1. h-BN (P63/mmc), N-vacancy pair (N_B–V_B), defect charge 0, Cs point symmetry, lattice constants taken from experiment: DFT (r2SCAN) bond length N-N (the shortest at the defect) 1.236 Å, net spin moment 1 μB
2. AlN (aluminum nitride), Y-N pair (Y_Al–N_i), Cs geometry, charge q = -1: PBEsol at r2SCAN's lattice bond length N-N (at the defect) 1.480 Å
3. bixbyite In2O3 (Ia-3), N on O's site next to N on O's site, charge +3, C2 symmetry: DFT (r2SCAN) bond length N-N (at the defect) 1.183 Å, net spin moment 1 μB